{"compound": "Rh6CoNi", "space_group": "P4/mmm", "system": "1 + 1 superlattice", "method": "TM", "remark": "doubtful: it includes the strain energy of another functional's geometry", "formation energy [eV/atom]": 0.1}
{"compound": "SnPd₄Ca₂GeSi₂", "space_group": "P4mm, No. 99", "system": "2 + 2 superlattice", "method": "PBEsol", "formation energy [eV/atom]": -0.8}
{"compound": "PtCo₂Ti", "space_group": "P4/mmm, No. 123", "method": "PET-OMat-S (machine-learned potential)", "formation energy [eV/atom]": -0.5}
{"compound": "ZrHfI₄Cl₂", "space_group": "C2, No. 5", "system": "1 + 1 superlattice", "method": "r2SCAN+D3(BJ)", "formation energy [eV/atom]": -1.6}
{"compound": "AgCuRh₂Zr₈", "space_group": "Pmma, No. 51", "system": "2 + 2 superlattice", "method": "r2SCAN", "formation energy [eV/atom]": -0.4}
{"compound": "SnIr₄Sc₂Ge", "space_group": "P4/nmm, No. 129", "system": "2 + 2 superlattice", "method": "PBEsol", "formation energy [eV/atom]": -0.7}
{"compound": "SnPb₃Se₄", "space_group": "Pmm2, No. 25", "method": "r2SCAN", "formation energy [eV/atom]": -0.6}
{"compound": "BiInTe₂", "space_group": "R3̄m, No. 166", "method": "N12", "formation energy [eV/atom]": -0.2}
{"compound": "AuTaZr₂", "space_group": "P4/mmm, No. 123", "method": "vdW-DF3-opt1", "remark": "doubtful: it includes the strain energy of another functional's geometry", "formation energy [eV/atom]": -0.3}
{"compound": "MoCoTa", "space_group": "Imma, No. 74", "system": "1 + 1 superlattice", "method": "RPA@PBEsol", "remark": "doubtful: it includes the strain energy of another functional's geometry", "formation energy [eV/atom]": 0.0}
{"compound": "CrVTi₁₀", "space_group": "P6̄2m, No. 189", "system": "2 + 2 superlattice", "method": "SevenNet-0 (machine-learned potential)", "formation energy [eV/atom]": 0.0}
{"compound": "FeCoPt6", "space_group": "Fm-3m", "system": "1 + 1 superlattice", "method": "PET-OMat-S (machine-learned potential)", "formation energy [eV/atom]": -0.1}